Calculated properties

the reaction Si(CH3)2(OCH(CH2N(CH3)2)(CH3))* → Si(CH3)(OCH(CH2N(CH3)2)(CH3))* + CH3* on Cu(111) / rev-vdW-DF2 / Si-C bond length in the transition state (breaking bond): 2.87 Å / rigid-slab imaginary frequency at the first-order saddle point, given as a positive number: 92 1/cm / transition-state net Bader charge of the adsorbate: 0.01 e / ZPE correction to the forward barrier: -0.08 eV
cyclo[CH(SiI)CHCHCHCH](ads) → C5H5(ads) + SiI(ads) over Si-terminated CoSi2 (111) / rev-vdW-DF2 / Si-C bond length in the transition state (breaking bond): 2.76 Å / rigid-slab imaginary frequency at the first-order saddle point, given as a positive number: 4 1/cm / transition-state net Bader charge of the adsorbate: -0.41 e / ZPE correction to the forward barrier: -0.03 eV
the reaction cyclo[CH(SiCl)CHCHCHCH]* → (Cp)* + SiCl* on Si-terminated IrSi(011) (axes b < a < c) / rev-vdW-DF2 / Si-C bond length in the transition state (breaking bond): 2.46 Å / rigid-slab imaginary frequency at the first-order saddle point, given as a positive number: 90 1/cm / transition-state net Bader charge of the adsorbate: -0.40 e / ZPE correction to the forward barrier: -0.06 eV
fragmentation of the cyclic adsorbate CH(SiI2)CHCHCHCH into Cp and SiI2 adspecies on the silicon-terminated (112) facet of tetragonal MoSi2 / rev-vdW-DF2 / Si-C bond length in the transition state (breaking bond): 2.46 Å / rigid-slab imaginary frequency at the first-order saddle point, given as a positive number: 189 1/cm / transition-state net Bader charge of the adsorbate: -1.67 e / ZPE correction to the forward barrier: -0.06 eV
dissociation step *Si(CH3)2 → *SiCH3 + *CH3 on the (110) facet of W / rev-vdW-DF2 / Si-C bond length in the transition state (breaking bond): 2.33 Å / rigid-slab imaginary frequency at the first-order saddle point, given as a positive number: 294 1/cm / transition-state net Bader charge of the adsorbate: -0.32 e / ZPE correction to the forward barrier: -0.02 eV
elementary step cyclo-CH(SiCl)CHCHCHCH* → (Cp)* + SiCl* on the Si termination of PtSi(011) (cell axes b < a < c) / rev-vdW-DF2 / Si-C bond length in the transition state (breaking bond): 3.33 Å / rigid-slab imaginary frequency at the first-order saddle point, given as a positive number: 66 1/cm / transition-state net Bader charge of the adsorbate: -0.19 e / ZPE correction to the forward barrier: -0.04 eV
dissociation step *SiH(CH3)3 → *SiH(CH3)2 + *CH3 on the (0001) facet of Ru / rev-vdW-DF2 (remark: it probably has a faster way to split) / Si-C bond length in the transition state (breaking bond): 2.06 Å / rigid-slab imaginary frequency at the first-order saddle point, given as a positive number: 191 1/cm / transition-state net Bader charge of the adsorbate: -0.07 e / ZPE correction to the forward barrier: -0.08 eV
reaction cyclo[CH(SiH)CHCHCHCH]* → (Cp)* + SiH* on Sc/Si-terminated ScSi(010) (axes c < a < b) / rev-vdW-DF2 (remark: the saddle has no imaginary mode on a rigid slab) / Si-C bond length in the transition state (breaking bond): 2.06 Å / transition-state net Bader charge of the adsorbate: -1.07 e / ZPE correction to the forward barrier: -0.03 eV
splitting of cyclo[CH(SiCl)CHCHCHCH]* into cyclopentadienyl* and SiCl* on CsCl-type RuSi(110) with mixed Ru/Si termination / rev-vdW-DF2 / Si-C bond length in the transition state (breaking bond): 2.56 Å / rigid-slab imaginary frequency at the first-order saddle point, given as a positive number: 49 1/cm / transition-state net Bader charge of the adsorbate: -0.27 e / ZPE correction to the forward barrier: -0.02 eV
cyclo[CH(SiH)CHCHCHCH](ads) → C5H5(ads) + SiH(ads) over Si-terminated TaSi2 (10-12) / rev-vdW-DF2 / Si-C bond length in the transition state (breaking bond): 2.67 Å / rigid-slab imaginary frequency at the first-order saddle point, given as a positive number: 85 1/cm / transition-state net Bader charge of the adsorbate: -0.64 e / ZPE correction to the forward barrier: -0.01 eV
dissociation of adsorbed cyclo[CH(SiCl2)CHCHCHCH] into adsorbed Cp and SiCl2 on the Si-terminated C49-TiSi2(021) surface (lattice parameters a < c < b) / rev-vdW-DF2 / Si-C bond length in the transition state (breaking bond): 2.38 Å / rigid-slab imaginary frequency at the first-order saddle point, given as a positive number: 172 1/cm / transition-state net Bader charge of the adsorbate: -0.81 e / ZPE correction to the forward barrier: -0.04 eV
reaction vtms* → Si(CH3)2(CHCH2)* + CH3* on Al-terminated θ-CuAl2(001), vtms: vinyltrimethylsilane, SiC5H12 / rev-vdW-DF2 / Si-C bond length in the transition state (breaking bond): 2.76 Å / rigid-slab imaginary frequency at the first-order saddle point, given as a positive number: 92 1/cm / transition-state net Bader charge of the adsorbate: -1.46 e / ZPE correction to the forward barrier: -0.06 eV
reaction cyclo[CH(Si)CHCHCHCH]* → (Cp)* + Si* on Si-terminated NiSi2(111) / rev-vdW-DF2 / Si-C bond length in the transition state (breaking bond): 2.15 Å / rigid-slab imaginary frequency at the first-order saddle point, given as a positive number: 123 1/cm / transition-state net Bader charge of the adsorbate: 0.05 e / ZPE correction to the forward barrier: -0.04 eV
dissociation step c-CH(SiH2)CHCHCHCH(ad) → c-C5H5(ad) + SiH2(ad) on the Si-terminated (011) face of MnP-structured RhSi (axis convention b < a < c) / rev-vdW-DF2 / Si-C bond length in the transition state (breaking bond): 2.32 Å / rigid-slab imaginary frequency at the first-order saddle point, given as a positive number: 219 1/cm / transition-state net Bader charge of the adsorbate: -0.13 e / ZPE correction to the forward barrier: -0.02 eV
the reaction Si(CH3)3* → Si(CH3)2* + CH3* on Ir(111) / rev-vdW-DF2 / Si-C bond length in the transition state (breaking bond): 2.04 Å / rigid-slab imaginary frequency at the first-order saddle point, given as a positive number: 115 1/cm / transition-state net Bader charge of the adsorbate: 0.58 e / ZPE correction to the forward barrier: -0.04 eV
cyclo[CH(SiI)CHCHCHCH](ads) → C5H5(ads) + SiI(ads) over Si-terminated NbSi2 (10-12) / rev-vdW-DF2 (remark: the barrier may be too low, as DFT didn't follow the whole path) / Si-C bond length in the transition state (breaking bond): 2.70 Å / rigid-slab imaginary frequency at the first-order saddle point, given as a positive number: 84 1/cm / transition-state net Bader charge of the adsorbate: -0.75 e / ZPE correction to the forward barrier: -0.02 eV